Simulation summary

When CaCuInP₂ (No. 156) is calculated with hybrid DFT (HSE06), the formation energy per atom is -0.7 eV/atom.
We ran r2SCAN+rVV10, from the optical spectrum on AgGe2SbTe4 (P4/mmm) and found that its intraband plasma frequency is 2.36 eV.
We ran r2SCAN+rVV10 on Y2POF (P-3m1) and found that its volume per atom is 17 Å³ per atom.
When NaBiBr₂F₂ (No. 51) is calculated with PBE+D3, the volume per atom is 20 Å³ per atom.
When monoclinic yttrium oxytungstate is calculated with r2SCAN+rVV10, the net magnetization is 0.0 μB/atom.
When Bi2Mn2Te5 (P-3m1) is calculated with r2SCAN+rVV10, the ρ is 7.10 g cm⁻³, the formation energy with respect to competing phases is 23 meV/atom and the crystal binding energy relative to isolated atoms is 3.10 eV/atom.
We ran DFT (r2SCAN) on LuBeF5 (I212121) and found that its formation energy per atom is -4.0 eV/atom.
When Li₃PdH₃ (No. 123) is calculated with DFT (r2SCAN), the net magnetization is 0.0 μB/atom.
When Cu₅Sn (No. 155) (wavelength: 633, thickness: 10) is calculated with DFT (PBE), the smallest eigenvalue of the plasma frequency tensor is 6.41 eV, the optical reflectivity at a wavelength of 633 nm is 68 %, the plasmonic quality factor −ε1/ε2 at 633 nm is 0.89, the color coordinate L* is 82, the CIELAB red–green component is 1 and the b* color value (+ yellow, − blue) is 4.
When Rb₂SrHgSb₂ (No. 26) is calculated with r2SCAN+rVV10, the net magnetization is 0.0 μB/atom.
We ran DFT (PBEsol) on Sr3Ir4Ge4 (I-43m) and found that its bulk resistivity at room temperature is 131 uOhm cm.
When BaTl3 (Pm-3m) is calculated with DFT (r2SCAN), the volume per atom is 33 Å³ per atom.